Computed values

Sn at the Σ5 (310)[001] symmetric tilt grain boundary in bcc Mo, substituting for Mo, 3.19 solute atoms per nm² by LAK + Landauer transport (remark: the same calculation in r2SCAN missed its lab check on pure metals' clean boundaries; may not be converged) -> increase in resistance-area product over the clean boundary 0.46 fΩ m², resistance-area product 1.16 fΩ m², mean probability of electron backscattering at the interface 57.9 %, G/A (Landauer) 0.4979 ×10¹⁵ S/m²